Simulation summary

## Mg3Cd5Te8 [Pm], neutral Mg vacancy (site 1 of 3), 32-atom cell, from the pure elements
PBEsol results
remark: doubtful
E_form: 3.7 eV

## ZnPbSeTe, indium replacing lead in a sheet, 1-in-9 replacement
r2SCAN results
substitution energy E_sub: 0.2 eV

## W3Mo2GeSi9 [Fmm2], neutral Ge-on-W antisite (next to 3 Ge and 7 Si), 45-atom cell
r2SCAN+rVV10 results
average DOS within approximately ±0.4 eV of the Fermi level: 0.186 states/eV per atom

## Mn₆V₅Si [Cmmm, no. 65], (010) slab, film thickness 6.0 Å
r2SCAN results
remark: doubtful
surface energy σ: 2.4 J/m^2

## BiMnCsCl₆ [P312, no. 149], (112̄0) slab, film thickness 6.8 Å
MACE-MPA-0 (machine-learned potential) results
surface energy σ: 0.1 J/m^2

## SrAuGa2Sn [Imm2], (010) surface, 9.3 Å film
r2SCAN results
computed bandgap energy: 0.0 eV

## B₃N₂As [I4̄m2, no. 119], (100) slab, film thickness 8.5 Å
PET-MAD-S 1.6+D3(BJ) (machine-learned potential) results
surface energy σ: 0.6 J/m^2

## WCoSr₂O₆ [P2₁/c, no. 14], vanadium replacing tungsten, 1-in-4 replacement
r2SCAN+rVV10 results
total magnetic moment per cell: 13 μ_B
maximum local spin moment: 2.850 μ_B